DFT results

We ran B3LYP-D4/C-PCM on the aqueous GeH2(SiH3)-OH + HCl reaction (Ge–O cleavage, SiGe cluster model) (3 extra explicit H2O, [preassociated etchant] = 1 M, associative mechanism) (remark: this method missed its lab check) and found that its G(top) − G(bottom) at 25 °C for the two points that set the ωB97M-V barrier is 24.6 kJ mol⁻¹.
We ran B3LYP-D4/C-PCM on the oxidation of the Si-Si bond in the silicon cluster model Si(OH)2F-SiH3 by H2O2 in aqueous solution (with 3 extra water molecules treated explicitly, 1 mol L⁻¹ etchant, oxidation via a multistep mechanism) (remark: this method missed its lab check) and found that its G(top) − G(bottom) at 25 °C for the two points that set the ωB97M-V barrier is 66.9 kJ mol⁻¹.